When RbSeO2F (space group P31) is calculated with r2SCAN, the volume is 18 Å³/atom.
When RuB8O6 (space group P-3) is calculated with r2SCAN, the volume is 11 Å³/atom.
We ran r2SCAN on Na3Dy2(BO3)3 (space group C2) and found that its volume is 11 Å³/atom.
When the magnesium niobium boride MgNbB4 (space group Immm) is calculated with r2SCAN, the volume is 9 Å³/atom.
When Li4AgH3 (space group R-3m) is calculated with optB86b-vdW, the volume is 10 Å³/atom.
When the calcium cadmium oxide CaCdO2 (space group R-3m) is calculated with r2SCAN, the volume is 13 Å³/atom.
We ran r2SCAN+rVV10 on the potassium cobalt platinum telluride K2CoPt3Te6 (space group P-3m1) and found that its volume is 28 Å³/atom.
We ran r2SCAN on intermetallic RuBe2 (space group I4/mmm) and found that its volume is 10 Å³/atom.
When the molybdenum rhenium boride MoRe2B (space group Cmcm) is calculated with r2SCAN, the volume is 13 Å³/atom.
When CeThPoO6 (space group Cm) is calculated with r2SCAN, the volume is 14 Å³/atom.
We ran r2SCAN+rVV10 on the cesium gallium hydride CsGa2H7 (space group R-3) and found that its volume is 17 Å³/atom.
We ran r2SCAN on the calcium yttrium arsenide Ca3Y5As4 (space group P-3m1) (no spin) and found that its volume is 31 Å³/atom.